Computed values

- unsupported 6-cation-layer ZrO2 (-111) slab cleaved from the monoclinic P21/c phase, 2 H2O adsorbed per face, 1 Sr for Zr and 1 O vacancy per 44 Å² cell, dopants in the outermost cation layer: r2SCAN+rVV10 (remark: this method missed its lab check; includes a lasting rearrangement of the host) segregation energy from the film's middle (negative if favorable) -2.150 eV per Sr